Simulation summary

Ga3AgAsPSe2 [P1, No. 1]
functional: DFT (PBEsol)
volume per atom: 22.8 A^3/atom

ordered Cd0.25Mg0.5Zn0.25S [P3m1, No. 156]
functional: AM05
volume per atom: 22.8 A^3/atom